{"formula": "cubic ZnSe2(100)/cubic SnTe(100)", "xc": "r²SCAN+rVV10", "work of separation per unit area [J m-2]": 0.486, "shortest film–substrate distance [Å]": 3.00, "interface dipole (ID) [eV]": -0.0752}
{"formula": "Fm-3m TiC(100) on Fm-3m MgO(100), fit 2", "xc": "r²SCAN+rVV10 with HSE06 band edges", "remark": "this method failed a lab check: a barrier's change between two metals on one substrate", "n-type SBH [eV]": 4.25, "p-type SBH [eV]": 2.45}
{"formula": "I4/mmm Sr3Ti2O7(001) on Amm2 BaTiO3(100)", "xc": "r²SCAN+rVV10", "work of separation per unit area [J m-2]": 2.99, "shortest film–substrate distance [Å]": 1.92, "interface dipole (ID) [eV]": -2.86}
{"formula": "orthorhombic Ag3Sn(001) on β-TeO3(10-11)", "xc": "r²SCAN+rVV10 with HSE06 band edges", "remark": "this method failed a lab check: a barrier's change between two metals on one substrate", "n-type SBH [eV]": -0.205, "p-type SBH [eV]": 3.35}
{"formula": "Pm-3m BaSnO3(100) on C2/m Ga2O3(100)", "xc": "r²SCAN+rVV10", "work of separation per unit area [J m-2]": 2.17, "shortest film–substrate distance [Å]": 1.97, "interface dipole (ID) [eV]": -0.692}
{"formula": "hexagonal Ta2Ni3Be", "sg": "P63/mmc", "xc": "r²SCAN", "remark": "the magnetic order is undecided", "maximum on-site magnetic moment [Bohr magnetons]": 0.25, "J_s [T]": 0.19, "spin polarization ratio at the Fermi energy (absolute value) [%]": 16, "lowest energy among non-FM spin configurations, referenced to FM [meV per magnetic atom]": 1}
{"formula": "Lu2Zr2Cu2O", "sg": "I4/mmm", "xc": "r²SCAN", "V/N [Å3/atom]": 18.6}
{"formula": "LaSc26Bi13", "sg": "P4mm", "xc": "r²SCAN+rVV10, for its lowest face", "γ_s [J m-2]": 0.82, "work function Φ [eV]": 3.42}